Computed values

Task: estimate the DFT-PBE result for AgCd<sub>2</sub>FeTe<sub>4</sub> (space group #8) (biaxially strained by +1% in the (001) plane).
Answer: longest distance from Te to its first shell of neighbours 2.886 Å and strain normal to the (001) plane -1.228 %

Task: estimate the DFT-r2SCAN result for MoTi (space group #65) (-1.6% [010] uniaxial strain).
Answer: density of states within about 0.2 eV of the Fermi level 1.194 states/eV per atom and mean Fermi velocity 4.419 10⁵ m/s

Task: estimate the PBE+D3(BJ) result for ordered NbW<sub>0.5</sub>Mo<sub>0.5</sub>Se<sub>4</sub> (space group #25) (-0.75% [001] uniaxial strain).
Answer: energy relative to the unstrained cell 0.580 meV/atom and uniaxial stress, positive in tension -1.176 GPa

Q: What does DFT (LDA) give for S<sub>2</sub>ScTl (space group #194)?
A: The volume is 22 Å³ per atom.

Q: What does DFT-r2SCAN give for CsNiGeO4 (space group P63)?
A: The largest spin moment on one atom is 1.970 μB.

Q: What does DFT (LDA) give for AgO (space group #131) (biaxially strained by -0.75% in the (001) plane) (remark: without LO-TO splitting)?
A: The highest zone-center phonon frequency is 516 cm⁻¹.

Task: estimate the HSE06@PBE result for Cs2PbMgBr6 (space group Pmm2).
Answer: calculated band gap 2.5 eV

Task: estimate the DFT-PBEsol result for ordered Mg<sub>0.75</sub>Zn<sub>0.25</sub>S (space group #221) (-2.25% (001) biaxial strain, out-of-plane dimension fixed) (remark: doubtful).
Answer: lowest optical phonon at the zone centre (negative if imaginary) 26.79 cm⁻¹

Q: What does DFT-PBE give for Al<sub>3</sub>AsP<sub>2</sub> (space group #25)?
A: The longest distance from P to its first shell of neighbours is 2.400 Å.

Q: What does DFT-HSE06 give for AlGaInP<sub>3</sub> (space group #156)?
A: The calculated smallest direct gap is 2.035 eV.

Q: What does optB88-vdW give for NbS<sub>2</sub>Se<sub>2</sub>Sn (space group #156)?
A: The density of states within about 0.2 eV of the Fermi level is 0.466 states/eV per atom, the shear modulus (Hill average) is 21.09 GPa, the Young's modulus (Hill average) is 53.26 GPa, the elastic constant C11 is 120.0 GPa, the elastic constant C12 is 31.43 GPa and the elastic constant C13 is 12.68 GPa.

Task: estimate the SCAN result for KTaO3 (space group Pm-3m) (-3.6% biaxial strain in the (001) plane).
Answer: energy relative to the unstrained cell 60.12 meV/atom and mean in-plane stress, positive in tension -23.53 GPa